Calculations on Ag2CuSr3As3 [#155] (at 6 GPa) with DFT-PBEsol yield an average DOS within approximately ±0.2 eV of the Fermi level of 0.193 states/eV per atom.

With r2SCAN-L, we obtain for LaPtZnAl2 [I4mm] an average DOS within approximately ±0.2 eV of the Fermi level of 0.553 states/eV per atom.

With N12, we obtain for AuSr2 [#225] an average DOS within approximately ±0.2 eV of the Fermi level of 0.913 states/eV per atom, an average band velocity magnitude at EF of 4.049 10⁵ m/s, an arithmetic mean of the Voigt and Reuss shear moduli of 5.25 GPa, an aggregate Young's modulus Y (VRH) of 14.66 GPa, an elastic modulus C11 of 47.87 GPa and an elastic modulus C12 of 11.27 GPa.

With TPSS, we obtain for CaFe2Si2 [I4/mmm] (-2% uniaxial strain along [100]) an average DOS within approximately ±0.2 eV of the Fermi level of 0.704 states/eV per atom, a spin polarisation near the Fermi level of -40.37 % and a maximum local spin moment of 1.651 μ_B.